DFT results

Within hybrid DFT (HSE06), BaSr₅Sn₂Te₈ (Amm2, No. 38) is found to have an average nearest-neighbor distance around Sr (CN = 6) of 3.353 angstrom.

Sr₅CaAs₄P₂ (Amm2, No. 38) was studied in hybrid DFT (HSE06), where its average nearest-neighbor distance around Sr (CN = 6) equals 3.151 angstrom.